Computed values

Calculations on vanadium tin niobium sulfide (VSnNbS<sub>6</sub>) (space group Cm) with vdW-DF-cx yield a calculated energy band gap of 0.00 eV.
Calculations on Ga1 Ni1 Pd1 Si1 Sr1 (space group Pma2) with HLE17 yield a calculated energy band gap of 0.00 eV.
Calculations on lanthanum gold aluminum germanide (La<sub>2</sub>Au<sub>3</sub>Al<sub>4</sub>Ge) (space group P-4m2) (-3% axial strain in the [100] direction) with HSE06 hybrid DFT yield a calculated energy band gap of 0.00 eV.
Calculations on C3 In1 Lu1 N6 (space group R3) with r2SCAN meta-GGA yield a calculated energy band gap of 2.87 eV.